Calculated properties

Q: What does r2SCAN+rVV10 give for NbSnTe₂ (No. 187)?
A: The states at the Fermi level is 0.58 per eV per atom.

Task: estimate the r²SCAN result for In₃RhSn₂Sr₃ (No. 189).
Answer: states at the Fermi level 0.70 per eV per atom

Q: What does r²SCAN give for Ga₈Mo₃ (No. 12)?
A: The states at the Fermi level is 0.054 per eV per atom.

Task: estimate the r²SCAN result for Mo₅TaW₂ (No. 139).
Answer: states at the Fermi level 0.48 per eV per atom

Q: What does r²SCAN give for YMg4Ni2 (P42/mnm)?
A: The states at the Fermi level is 0.56 per eV per atom.

Task: estimate the r²SCAN result for Ba2SrMgIn2 (Pmc21).
Answer: states at the Fermi level 1.05 per eV per atom

Task: estimate the r²SCAN result for CaMg4Ga2 (Cmmm).
Answer: states at the Fermi level 0.36 per eV per atom

Task: estimate the r²SCAN result for Ag₄Cu (No. 139).
Answer: states at the Fermi level 0.26 per eV per atom

Q: What does r²SCAN give for Ca₂P₂Pt (No. 12)?
A: The states at the Fermi level is 0.27 per eV per atom.

Task: estimate the r²SCAN result for CuLa₃Ru₂ (No. 123).
Answer: states at the Fermi level 0.40 per eV per atom

Task: estimate the r²SCAN result for Pd7PtCu4 (P-1).
Answer: states at the Fermi level 1.09 per eV per atom

Q: What does r2SCAN+rVV10 give for Eu₃GaNa₃Sb₄ (No. 186)?
A: The states at the Fermi level is 0.10 per eV per atom.

Q: What does r²SCAN give for InS₈Zr₄ (No. 216)?
A: The states at the Fermi level is 0.29 per eV per atom.

Task: estimate the r²SCAN result for Co₂LaPSi (No. 107).
Answer: states at the Fermi level 0.49 per eV per atom

Q: What does r²SCAN give for AlPdSc₄Zn₂ (No. 166)?
A: The states at the Fermi level is 0.54 per eV per atom.

Q: What does r²SCAN give for Ga₂InSn₂ (No. 139)?
A: The states at the Fermi level is 0.34 per eV per atom.

Task: estimate the r²SCAN result for Fe₂NTa₄ (No. 227).
Answer: states at the Fermi level 0.42 per eV per atom

Task: estimate the r2SCAN+rVV10 result for Y8PtS3 (P63mc).
Answer: states at the Fermi level 0.61 per eV per atom

Task: estimate the r²SCAN result for Ba₃Li₂O₆Pa (No. 164).
Answer: states at the Fermi level 0.13 per eV per atom

Q: What does r²SCAN give for BNi₆Sn₂ (No. 225)?
A: The states at the Fermi level is 0.60 per eV per atom.

Task: estimate the r²SCAN result for Fe3Pd12Pt (P4/mmm).
Answer: states at the Fermi level 0.75 per eV per atom

Q: What does r²SCAN give for AgAu₃Hf₂ (No. 99)?
A: The states at the Fermi level is 0.29 per eV per atom.

Q: What does r²SCAN give for IrPtRuTi (No. 47)?
A: The states at the Fermi level is 0.78 per eV per atom.

Q: What does r²SCAN give for Zr2AuIn (P4/mmm)?
A: The states at the Fermi level is 0.73 per eV per atom.